Task: estimate the TASK result for Ag₂InBSe₄ (No. 82).
Answer: reciprocal of the direction-averaged inverse hole effective mass 0.728 m0